Cu1 Ge2 In1 P4 [Pmn2₁, no. 31] / r2SCAN+rVV10 / theoretical density: 4.55 g/cm³ / formation energy ΔEcp relative to the most competing phases: 30 meV atom⁻¹ / energy of cohesion: 3.80 eV atom⁻¹
Mo1 N4 Ti2 [P2/m, no. 10] / r2SCAN / theoretical density: 5.88 g/cm³ / energy of cohesion: 6.18 eV atom⁻¹ / total density of states (TDOS) at EF: 0.17 per eV per atom
Sb4 Zr5 [P6₃/mcm, no. 193] / PBEsol / theoretical density: 8.09 g/cm³ / formation energy ΔEcp relative to the most competing phases: 40 meV atom⁻¹ / total density of states (TDOS) at EF: 0.69 per eV per atom
BaZrWN4 [C2/m] / r2SCAN / theoretical density: 6.56 g/cm³ / formation energy ΔEcp relative to the most competing phases: -62 meV atom⁻¹ / energy of cohesion: 6.24 eV atom⁻¹